Lu2Si2O7 (C2/m) by PBE => average bond length from Lu to its 6 closest atoms 2.249 Å
MoW2Ge2Si4 (C2/m, #12) by r2SCAN => minimum interatomic distance 2.569 Å
zinc blende HfC (F-43m, #216), (110) surface plane, 10.7 Å thick film by MACE-MPA-0+D3(BJ) (machine-learned potential) => E_surf 2.27 J m⁻² [experimental value: HfC (phase not stated): mean surface energy 2.13 J/m² (1723 K, multiphase equilibrium)]
CaCo2P2 (I4/mmm), (100) surface, 3.8 Å film by PBEsol => ⟨dNN⟩ 2.260 Å, film thickness t from the outermost nuclear positions 2.105 Å, minimum interatomic distance 2.135 Å
VO2(R) by WC => near-Fermi-level density of states (DOS, window half-width ≈ 0.2 eV) 0.512 states/eV per atom, spin polarization P close to the Fermi level 92.28 %, highest spin moment of any atom 1.005 μB
SnSrF4 (R-3m, #166), substitutional H impurity at the F site (H_F) (next to 3 Sn and 1 Sr), substitution level 1/16 by PBEsol => lattice parameter a 4.069 Å, c 20.11 Å, mean dopant–neighbour distance over the 4 closest atoms 2.445 Å, relative change in mean atomic volume -0.116 %
NbTiC2 (R-3m, #166), (11-20) surface plane, 7.7 Å thick film by PBE => WF 3.86 eV
HfSSe (P3m1, #156) by HSE06 => computed electronic band gap 1.24 eV